Simulation summary

We ran r²SCAN on AlN(10-10) covered by ScPd2Ga and found that its interface energy is 1.43 J/m².
We ran r²SCAN on BAs(001) covered by ScCo and found that its interface energy is 0.13 J/m².
When GaSb(110) covered by Tm is calculated with r²SCAN, the interface energy is -2.38 J/m².
When GaSb(110) covered by Be is calculated with r²SCAN, the interface energy is 1.65 J/m².
We ran r²SCAN on H-terminated diamond(001) covered by Pd3B and found that its interface energy is 1.63 J/m².
We ran r²SCAN on InBi on AlGaN2(10-10) and found that its interface energy is 1.70 J/m².
When 3C-SiC(001) covered by Eu is calculated with r²SCAN, the interface energy is 1.10 J/m².
When InGaAs2(001) covered by Hf3Si2 is calculated with r²SCAN, the interface energy is 0.58 J/m².
When Ge(111) covered by Tl is calculated with r²SCAN, the interface energy is 0.56 J/m².
We ran r²SCAN on C49-TiSi2 on ZnO(10-10) and found that its interface energy is -1.33 J/m².
We ran r²SCAN on Sc5Pb3 on 4H-SiC(000-1) and found that its interface energy is 1.16 J/m².
We ran r²SCAN on BAs(110) covered by CaAu5 and found that its interface energy is 0.66 J/m².